formula	case	method	remark	zinc-67 quadrupolar coupling C_Q [MHz]	EFG asymmetry parameter η
non-crystalline InGaZnO4 formed by cooling at 270 kelvin per picosecond	Zn atom (bonded to 4 O; 3.01 Å from the defect) at an O vacancy holding one H (charge +1; as H on metal; the missing O was bonded to 1 In and 2 Zn; nearest metals Zn at 1.8 Å, In at 2.2 Å, Zn at 2.3 Å, In at 2.8 Å and Ga at 3.1 Å)	r2SCAN meta-GGA	such values missed their lab check; a learned potential made the glass; includes a lasting rearrangement of the glass	22.9	0.14